formula & symmetry & case & theory & work function Φ [eV] & experimental value \\
\hline
PaB$_{4}$ & P4/mbm & (211) face & r2SCAN+rVV10 & 4.07 & - \\
NaGe$_{3}$Te$_{4}$ & Cmmm & (201) face & r2SCAN+rVV10 & 4.79 & - \\
manganese metal & P4$_{1}$32 & (210) face & r2SCAN meta-GGA & 4.06 & Mn (I-43m): work function = 3.83 eV (recommended value) \\
Ag$_{3}$BiSe$_{4}$ & C2/m & (20-1) face & r2SCAN+rVV10 & 5.41 & - \\
Zn$_{3}$Bi$_{4}$Sb$_{2}$ & P-1 & (010) face & r2SCAN+rVV10 & 4.24 & - \\
V5GeSi2 & I4/mcm & (102) surface & DFT (PBEsol) & 4.34 & - \\
Pd$_{3}$Sn$_{2}$Sb & Cmcm & (310) face & RPBE & 4.20 & - \\
Ti$_{5}$CuSb$_{3}$ & P6$_{3}$/mcm & (0001) face & r2SCAN meta-GGA & 3.45 & - \\
Ti$_{5}$Si$_{3}$C & P6$_{3}$/mcm & (21-30) face & r2SCAN meta-GGA & 4.62 & - \\
Y$_{2}$AsS & R-3m & (10-14) face & r2SCAN meta-GGA & 2.73 & - \\
SbTe$_{2}$ & P-3m1 & (0001) face & r2SCAN+D4 & 5.17 & - \\
La$_{2}$Ru & Pnma & (011) face & r2SCAN meta-GGA & 2.46 & - \\